First-principles data

Ga₂Ti₅Si₂ (Cmce) by r2SCAN meta-GGA (remark: elastically unstable) → mass per unit volume 5.04 g/cc